DFT results

Task: estimate the DFT-PBEsol result for YInAl2O6 [R32].
Answer: density 5.864 g/cm³, mean distance to the nearest neighbour 1.945 Å, lattice constant a 5.222 Å, lattice constant c 12.72 Å and mean distance from the In site to its 3 nearest neighbours 2.107 Å